Computed values

| Formula | Symmetry | System | Functional | Result |
|---|---|---|---|---|
| BaSr₂Mg | P4mm | - | r2SCAN | nearest-neighbour Sr–Mg distance 3.62 Å; nearest-neighbour Ba–Mg distance 3.78 Å; dNN(Sr–Sr) 4.31 Å |
| Ba₅PtAg | P2₁/m | - | r2SCAN | spin contribution to the total magnetic moment with SOC 0.53 μB per formula unit |
| Sr₃Mg₇Zn₂ | R3̄m | - | r2SCAN | wavelength of the reflectance dip 460 nm; reflectance at the dip 62 % |
| Zr₃NiAl₃Si₂ | P6̄2m | - | r2SCAN | bulk modulus 139 GPa |
| Mg₂Au₈Zn | Immm | - | r2SCAN | D(EF) with spin-orbit interaction 0.24 per eV per atom |
| IrCuZnGa | F-43m | 193Ir Mössbauer spectrum | r2SCAN | δ(Ir) relative to metallic Ir 0.07 mm/s; ΔEQ(Ir) 0.00 mm/s |
| Nd₂Co(SO₄)₂(TeO₃)₂ | P1̄ | - | r2SCAN+U | hole mass along the a-axis 5.6 m0; hole mass mh at 14 degrees from [011̄] 31 m0 |
| K₂MnV₄O₁₂ | P2₁/c | - | r2SCAN+U | B/G 1.63; speed of sound (longitudinal) 4.51 km/s; sound velocity vT (shear mode) 2.62 km/s; mean sound speed 2.91 km/s; T_Debye 343 K; κL,min 0.85 W/mK |
| HgCrIrO6 | C2 | - | r2SCAN | total magnetic moment per atom 0.00 μ_B/atom |
| Mg₃Ag₂Au₂ | C2/m | - | r2SCAN | Re εr at 633 nm wavelength -14; ε2 at 633 nm 12 |
| Ti2Ga3 | Fdd2 | - | r2SCAN | reflectance at 450 nm 47 %; reflectance at 550 nm 48 %; reflectance at 633 nm 53 %; reflectance at 650 nm 53 % |
| C18H20CuN6O14 | P-1 | - | r2SCAN+rVV10 | mean Cu Bader volume 10.0 Å^3; mean C Bader volume 8.8 Å^3; mean O Bader volume 15.3 Å^3; mean N Bader volume 7.9 Å^3; mean H Bader volume 5.0 Å^3 |
| Ta₆VRu₅ | Cmmm | - | r2SCAN | E_form -0.39 eV/atom |
| AgGa₂Al₅ | I4/mmm | - | r2SCAN | g(EF) 0.30 per eV per atom |
| GaSn2Bi | R3m | - | r2SCAN+rVV10 | Sn 5p orbital occupancy per atom 2.3; mean energy of the filled tin 5p states measured from the Fermi level -3.17 eV; Bi 6s orbital occupancy per atom 1.8; mean energy of the filled bismuth 6s states measured from the Fermi level -10.83 eV; Bi 6p orbital occupancy per atom 3.1; mean energy of the filled bismuth 6p states measured from the Fermi level -2.76 eV |
| Eu₃O₄Br | Cmcm | - | r2SCAN | mean Eu Bader volume 16.4 Å^3; mean O Bader volume 15.5 Å^3; mean Br Bader volume 35.5 Å^3 |
| ScAuGe | Pnma | - | r2SCAN | interband ε2 at 3 eV 18; interband ε2 at 5 eV 8.9 |
| C₁₃H₈O₃S | C2/c | - | r2SCAN+rVV10 | mh* along b 5.5 m0; m* of holes at 5° from the normal to (100) 6.7 m0; hole effective mass at 5° from the c axis 41 m0 |
| RhV₂S₆ | C2/m | - | r2SCAN+rVV10 | wavelength of the reflectance dip 580 nm; reflectance at the dip 38 % |
| C₄H₁₈N₂O₉P₂ | P1̄ | - | HSE06 | calculated band gap Eg 7.42 eV |
| YbZnSn | P63mc | - | r2SCAN | Sn 5s orbital occupancy per atom 1.3; mean energy of the filled tin 5s states measured from the Fermi level -8.03 eV; Sn 5p orbital occupancy per atom 3.3; mean energy of the filled tin 5p states measured from the Fermi level -2.78 eV |
| SrBi₂O₃(TeO₃) | R3 | - | r2SCAN | Bi 6s orbital occupancy per atom 1.7; Bi 6s-band center vs. VBM (occupied states) -8.40 eV; Bi 6p orbital occupancy per atom 1.4; Bi 6p-band center vs. VBM (occupied states) -3.63 eV; Te 5s orbital occupancy per atom 1.4; Te 5s-band center vs. VBM (occupied states) -8.65 eV |
| YFe₄B₄ | P4₂/n | - | r2SCAN | Y-4d N(EF) per eV per Y atom 0.28; Fe-3d N(EF) per eV per Fe atom 0.69; B-2p N(EF) per eV per B atom 0.078 |
| ordered CaZr₀.₅Ti₀.₅As₂ | P2/m | - | r2SCAN | C46 20.9 GPa |